When KLaZr2O6 [I-42m] ((001) in-plane biaxial strain of -2.4%) is calculated with r2SCAN+rVV10, the mh* (harmonic average over directions) is 1.322 m_0.
When Pb3ZrTi2O9 [Pm] ((001) in-plane biaxial strain of +2.4%) is calculated with PBE, the mh* (harmonic average over directions) is 0.548 m_0.
When Sb3N5 [Cmcm] (uniaxial strain ∥ [001]: -1.2%) is calculated with AM05 (remark: doubtful: the gap is so narrow that the bands may be inverted), the mh* (harmonic average over directions) is 2.759 m_0.
We ran PBEsol on KSrCO3F [P-6m2] (+4.5% uniaxial strain along [0001]) (remark: doubtful) and found that its mh* (harmonic average over directions) is 1.747 m_0.
We ran r2SCAN on Ba2SrTi3O9 [P4mm] ((001) in-plane biaxial strain of -2.4%) and found that its mh* (harmonic average over directions) is 1.527 m_0.
We ran r2SCAN on marcasite-type RuAs2 (uniaxial strain ∥ [010]: -0.75%) (remark: doubtful) and found that its mh* (harmonic average over directions) is 0.298 m_0.
When In8Te3Se3S2 [Pm] is calculated with rSCAN, the mh* (harmonic average over directions) is 0.220 m_0.
When KNbS3 [R3m] is calculated with r2SCAN, the mh* (harmonic average over directions) is 0.664 m_0, the C11 is 88.03 GPa, the C12 is 37.55 GPa, the C13 is 27.11 GPa and the C33 is 71.56 GPa.
We ran PBE on HfSi3O8 [C2] (+1.6% uniaxial strain along [001]) (remark: doubtful) and found that its mh* (harmonic average over directions) is 2.086 m_0.
We ran LDA+U on Mn2HfSnO6 [R3] (remark: doubtful) and found that its mh* (harmonic average over directions) is 2.125 m_0.
We ran r2SCAN on CsNbO3 [R3m] (remark: doubtful) and found that its mh* (harmonic average over directions) is 2.404 m_0.
When BaCuSF [P4/nmm] is calculated with LDA, the mh* (harmonic average over directions) is 0.828 m_0.
We ran PBE+D3(BJ) on H2CdGeO4 [Pm] ((001) in-plane biaxial strain of -2%) and found that its mh* (harmonic average over directions) is 1.484 m_0.
We ran PBE on Lu2TaNbO8 [P2] (uniaxial strain ∥ [100]: -1.5%) and found that its mh* (harmonic average over directions) is 2.016 m_0, its E(ε) − E(0) is 2.047 meV/atom and its uniaxial stress σ (positive in tension) is -3.425 GPa.
We ran LDA on Zn4Ta2O9 [P-3c1] (+2% biaxial strain in the (10-10) plane) (remark: doubtful) and found that its mh* (harmonic average over directions) is 1.486 m_0 and its E(ε) − E(0) is 6.524 meV/atom.
When W3MoS8 [Imm2] ((010) in-plane biaxial strain of -1%) is calculated with PBE+D3(BJ), the mh* (harmonic average over directions) is 0.702 m_0, the E(ε) − E(0) is 3.483 meV/atom and the ⟨σ∥⟩ (tension positive) is -3.094 GPa.
We ran r2SCAN on Zr6TiGeO16 [C2] (-3.6% biaxial strain parallel to (001), zero out-of-plane strain) and found that its mh* (harmonic average over directions) is 1.820 m_0 and its ⟨σ∥⟩ (tension positive) is -20.45 GPa.
When MgZn3O4 [P3m1] (-2.25% biaxial strain parallel to (10-10), zero out-of-plane strain) is calculated with PBE, the mh* (harmonic average over directions) is 0.842 m_0, the E(ε) − E(0) is 11.81 meV/atom and the ⟨σ∥⟩ (tension positive) is -6.796 GPa.
We ran PBE on WO3 [Cmcm] (+3.6% [001] uniaxial strain, lateral dimensions fixed) (remark: doubtful) and found that its mh* (harmonic average over directions) is 1.762 m_0.
We ran PBEsol on cubic K2TeCl6 (4 GPa) and found that its mh* (harmonic average over directions) is 1.276 m_0.
When Ca2TiSnO6 [P4/mmm] is calculated with PBE, the mh* (harmonic average over directions) is 1.213 m_0.
We ran revTPSS on CdZnTe2 [P-4m2] ((001) in-plane biaxial strain of -1%) and found that its mh* (harmonic average over directions) is 0.192 m_0, its E(ε) − E(0) is 1.716 meV/atom and its ⟨σ∥⟩ (tension positive) is -0.485 GPa.
We ran vdW-DF-cx on Ba2SrSn3O9 [P2/m] (cell parameters taken from Ba2SrTi3O9) (remark: doubtful) and found that its mh* (harmonic average over directions) is 1.045 m_0.
When LiLaTi2O6 [I-42m] (at 3 GPa) is calculated with r2SCAN (remark: doubtful), the mh* (harmonic average over directions) is 2.379 m_0.